Computed values

At the ωB97M-V//ωB97X-D3(BJ) level, gaseous B(CO) (name: carbonylboron) shows a B 2s share of the extra electron's orbital in the relaxed anion of 53 %, a B 2p share of the extra electron's orbital in the relaxed anion of 38 %, a share of the extra electron's orbital in the relaxed anion that lies outside the free atoms' occupied shells of 7 % and a root-mean-square radius of the extra electron's orbital in the relaxed anion of 1.4 Å. According to ωB97M-V//ωB97X-D3(BJ), gaseous BOI (name: iodooxoboron) has a B 2s share of the extra electron's orbital in the relaxed anion of 36 %, a I 5p share of the extra electron's orbital in the relaxed anion of 34 %, a B 2p share of the extra electron's orbital in the relaxed anion of 14 %, a O 2p share of the extra electron's orbital in the relaxed anion of 8 %, a share of the extra electron's orbital in the relaxed anion that lies outside the free atoms' occupied shells of 7 % and a root-mean-square radius of the extra electron's orbital in the relaxed anion of 2.1 Å.